Q: What does r²SCAN+rVV10 give for the reaction [C6H15O3Si]* + Ru(dmbd)(CO)3 → [C6H15O3Si]Ru(dmbd)(CO)2* + CO (Ru(dmbd)(CO)3 = tricarbonyl(2,3-dimethylbutadiene)ruthenium) at a full inhibitor layer of trimethoxy(propyl)silane (bound by Si(nPr)(OMe)3 → SiC6H15O3* + ½ H2; 1.9 per nm²) on bare Ru(0001) surface (1.57 nm² of surface per supercell)?
A: The transition-state Ru–O distance (reacting atoms) is 2.97 Å and the transition-state Ru–C distance (reacting atoms) is 3.02 Å.

Task: estimate the r²SCAN+rVV10 result for the reaction [C4H11O3Si]* + Ru(tmm)(CO)3 → [C4H11O3Si]Ru(tmm)(CO)2* + CO (Ru(tmm)(CO)3 = tricarbonyl(trimethylenemethane)ruthenium) at a full inhibitor layer of butyltrihydroxysilane (bound by Si(nBu)(OH)3 → SiC4H11O3* + H*; 2.8 per nm²), less one molecule per cell, on methyl-terminated amorphous SiO2 with residual OH (2.8 Si-CH3 and 1.4 OH per nm²), a model of SiOCH (1.45 nm² of surface per supercell) (remark: an unconfirmed saddle; one patch of a glass that a learned potential made; the slab may have a lower form).
Answer: transition-state Ru–O distance (reacting atoms) 2.70 Å and transition-state Ru–C distance (reacting atoms) 2.70 Å